Calculated properties

Q: What does RPA@r2SCAN give for orthorhombic ordered Co$_2$HfSi$_{1.5}$Ge$_{0.5}$ [Amm2]?
A: The enthalpy of formation is -0.54 eV atom⁻¹.

Q: What does r2SCAN+rVV10 give for tetragonal MnSn$_4$Te$_5$ [I4] (remark: not the ground state; doubtful: it includes the strain energy of another functional's geometry)?
A: The enthalpy of formation is -0.31 eV atom⁻¹.